Computed values

compound	space group	case	method	result
copper tantalum oxide (Cu2Ta4O11)	P21/m, no. 11	-	r2SCAN+U	bulk elastic modulus 185 GPa
Mg2Si5As8	P-4, no. 81	-	r²SCAN	bulk elastic modulus 58 GPa
osmium oxide (Os3O8)	Cmmm, no. 65	-	r2SCAN+rVV10	average volume per atom 12.8 Å3/atom
Cd2CN2S	P-4m2, no. 115	-	HSE	formation energy per atom -0.16 eV per atom
LiPdGa2	Fm-3m	-	r²SCAN	formation energy per atom -0.52 eV per atom
AlB2-type calcium diboride	-	-	r2SCAN with the coupling to phonons	linear specific heat coefficient at the r2SCAN level 4.50 mJ/(mol K²)
InSb2Se4I	C2/m, no. 12	-	r²SCAN	theoretical density 4.56 g/cm^3; energy relative to competing phases 23 meV per atom; E_coh per atom 2.78 eV per atom
intermetallic BaCaSn6	P4/mmm, no. 123	-	r²SCAN	formation energy per atom -0.35 eV per atom
barium lutetium manganese oxide (BaLu2MnO5)	Pnma, no. 62	(112) face	r2SCAN+U	surface energy σ 1.14 J/m^2
La3RuN5	I4/mcm	(101) surface	r2SCAN+rVV10	work function 3.05 eV
ZrAgBi	P4/nmm	-	rev-vdW-DF2	formation energy per atom -0.08 eV per atom
Sn2HfPb4TeO13	P21, no. 4	temperature: 300	Boltzmann equation in r2SCAN	average κ_L at 300 K (BTE, r2SCAN) 0.86 W/m-K; 300 K lattice thermal conductivity (LTC) in the lowest-κ direction from r2SCAN Boltzmann transport calculations 0.81 W/m-K; max-to-min anisotropy ratio of the phonon thermal conductivity at 300 K from r²SCAN BTE calculations 1.13; mode-averaged phonon linewidth normalized by frequency at 300 K with the r2SCAN meta-GGA 7.8 %; relative coherence contribution to the lattice thermal conductivity at 300 K (r2SCAN) 71 %
TiTc2Sb	Fm-3m	spin-orbit: if heavy	the Boltzmann equation for a metal (r2SCAN, scaled by Ziman's formula, with PBEsol's spin-orbit correction)	ρ_ph(77 K) from Ziman's formula (r2SCAN, with any SOC correction) 1.48 μΩ cm
cobalt aluminum silicide (Co2AlSi2)	P-3m1, no. 164	(0001) face, nonmagnetic calculation	r²SCAN	work function 5.07 eV
intermetallic MnCu7	I4/mmm, no. 139	-	r²SCAN	total magnetic moment per atom 0.53 μB/atom
potassium iridium oxide (KIrO2)	R-3m, no. 166	-	r²SCAN	formation energy per atom -1.13 eV per atom
Tm3Au3Sb4	I-43d	-	r²SCAN	mean linear thermal expansion coefficient at 300 K within the full quasi-harmonic approximation (r2SCAN) 15.0 ppm/K; percentage of the positive CTE contribution offset by negative-Grüneisen modes at 300 K (r2SCAN) 0.00 %
Ga2LiSbTe2	I-4m2, no. 119	-	G₀W₀@r2SCAN (with r2SCAN's spin-orbit coupling added)	minimum vertical band gap from one-shot GW with spin-orbit coupling 1.16 eV; calculated offset of the smallest direct gap above the band gap in G0W0 with SOC 0.00 eV
tantalum borate (TaBO4)	I41/amd, no. 141	temperature: 300	r²SCAN	phonon thermal conductivity κ_ph in the direction where it is highest, from the Boltzmann equation with r2SCAN at 300 K 52.12 W/m-K; direction-averaged phonon thermal conductivity of the isotopically pure crystal at 300 K from the Boltzmann transport equation with r2SCAN 46.36 W/m-K; 4-phonon to total scattering rate ratio for heat-carrying modes (phonon BTE, r2SCAN, 300 K) 2.1 %; κ-weighted median phonon MFP (r2SCAN, BTE, 300 K) 186.8 nm; κ_ph,a (300 K, r2SCAN BTE) 43.24 W/m-K; lattice thermal conductivity along the b axis at 300 K (BTE, r2SCAN) 43.24 W/m-K
gallium aluminum oxide (Ga3Al5O12)	Pm, no. 6	temperature: 300	Boltzmann equation in PET-MAD, on a structure that the potential relaxed and DFT didn't	average phonon thermal conductivity at 300 K from Boltzmann transport with an ML potential 19.69 W/m-K; phonon thermal conductivity in the direction of highest conductivity at 300 K from Boltzmann transport calculations with an ML potential 28.56 W/m-K; lowest directional lattice thermal conductivity at 300 K from the Boltzmann transport equation with a machine-learning interatomic potential 13.07 W/m-K; κ_L,max/κ_L,min at 300 K (MLIP, BTE) 2.18; MLIP-BTE average κ_lat at 300 K with no isotope scattering 19.92 W/m-K; avg. phonon linewidth/frequency (300 K, BTE, ML potential) 0.89 %
aluminum niobium oxide (Al3NbO6)	P63/mmc, no. 194	-	an independent-particle absorption spectrum (r2SCAN+rVV10, shifted to HSE06's gap)	calculated absorption onset offset E_onset − E_g 0.34 eV; double refraction for 589 nm light 0.787; real refractive index (589 nm) 2.46
strontium lanthanum carbide (Sr4La5C18)	C2/m, no. 12	-	r²SCAN	G 35 GPa; Young's modulus (Y) 92 GPa
strontium cadmium zinc antimonide (SrCdZnSb2)	P3m1, no. 156	(01-13) face	r²SCAN	surface energy σ 0.46 J/m^2
intermetallic CaCu2Al (10-14)	R-3m, no. 166	-	r²SCAN	surface energy σ 1.08 J/m^2